DFT results

the gas-phase dissociative ionization e⁻ + Ni(CO)3(SMe2) → Ni(CO)3⁺ + Me2S + 2 e⁻ was studied in PBE0-D3(BJ)//ωB97X-D3(BJ) (remark: not checked against measurements; the double hybrid and the other functionals disagree), where its thermochemical threshold energy at 0 K equals 8.70 eV.

a pseudomorphic Os overlayer on Nb(110) was studied in PBEsol (remark: the same calculation in r2SCAN+rVV10 missed its lab check on wetting; a stack has a lower form in a 2×2 cell), where its energy per atom to add monolayer 1 from the unstrained bulk metal (negative if it wets) equals 0.49 eV, its energy per atom to add monolayer 2 from the unstrained bulk metal equals 0.85 eV, its energy per atom to add monolayer 3 from the unstrained bulk metal equals 0.55 eV, its change in surface energy from the first monolayer, against the bulk metal equals 1.04 J/m², its binding energy per atom of the first monolayer against free atoms (positive if bound) equals 8.97 eV and its energy per atom to bury the first monolayer under the substrate's top layer equals -0.35 eV.